Calculated properties

- magnesium and molybdenum co-doped AlN, rocksalt phase, at 37.5% and 12.5% of the cation sites, respectively, stress-free, one quasi-random Al24Mg18Mo6N48 cell: r²SCAN+rVV10 Al effective coordination number 5.5, average bond length of Al 2.039 Å, Mg effective coordination number 5.8, average bond length of Mg 2.148 Å, Mo effective coordination number 4.8, average bond length of Mo 1.970 Å